Computed values

With r²SCAN, we obtain for an O vacancy holding one H (charge 0; as H on metal; the missing O was bonded to 2 In, 1 Ga and 1 Zn; nearest metals In at 1.7 Å, In at 1.8 Å, Ga at 2.5 Å, Zn at 2.6 Å and Zn at 3.2 Å) in amorphous In-Ga-Zn oxide (In:Ga:Zn = 2:1:3) (remark: not checked against measurements; a learned potential made the glass; this form is never the stable one in HSE06) a square root of the second central moment of the full EPR spectrum due to In, Ga and H hyperfine interactions of 264.2 mT, a square root of the second central moment of the full EPR spectrum due to In, Ga and H hyperfine interactions without the nucleus contributing most of 145.6 mT and an effective fraction of the ~160-atom cell over which the spin is delocalised (participation ratio) of 0.061.